Simulation summary

CdPbO3 (R-3) / PBEsol / shear modulus (VRH average): 37.92 GPa / Young's modulus (Voigt–Reuss–Hill average): 103.3 GPa / single-crystal elastic constant C11: 217.2 GPa / single-crystal elastic constant C12: 126.5 GPa / single-crystal elastic constant C13: 85.97 GPa / single-crystal elastic constant C33: 139.8 GPa
In2SiGeO7 (P2_1, No. 4) / PBEsol / shear modulus (VRH average): 54.52 GPa / Young's modulus (Voigt–Reuss–Hill average): 144.2 GPa / highest Γ-point phonon frequency of the simulation cell: 1108 cm⁻¹ / polycrystalline Poisson's ratio ν (Hill average): 0.322 / aggregate compressional wave velocity V_P: 6.212 km s⁻¹ / polycrystalline shear wave velocity: 3.181 km s⁻¹
CsGeP (P3m1, No. 156) / PET-OMat-S+D3(BJ) (machine-learned potential) / shear modulus (VRH average): 20.33 GPa / Young's modulus (Voigt–Reuss–Hill average): 50.43 GPa / single-crystal elastic constant C11: 62.09 GPa / single-crystal elastic constant C12: 15.40 GPa / single-crystal elastic constant C13: 18.62 GPa / single-crystal elastic constant C33: 62.01 GPa
HfScCoNi (Amm2, No. 38) / SevenNet-0 (machine-learned potential) / shear modulus (VRH average): 16.46 GPa / Young's modulus (Voigt–Reuss–Hill average): 47.19 GPa / polycrystalline Poisson's ratio ν (Hill average): 0.433 / aggregate compressional wave velocity V_P: 4.000 km s⁻¹ / polycrystalline shear wave velocity: 1.373 km s⁻¹ / Debye temperature (elastic): 183.7 K